DFT results

Cu16MgCd7Sn8S32 (space group #121) / r²SCANh / ρ 4.67 g/cm^3 / energy relative to competing phases -1 meV per atom